According to HSE06@PBE, Ba2SeS3 (P1) has a calculated energy gap of 1.96 eV.